DFT results

the Ta-Mo compound TaMo (Cmmm, #65) (in the WMo lattice) was studied in PBEsol, where its DOS near EF (about ±0.2 eV) equals 0.648 states/eV per atom and its Fermi-surface average of vF equals 7.141 10⁵ m/s.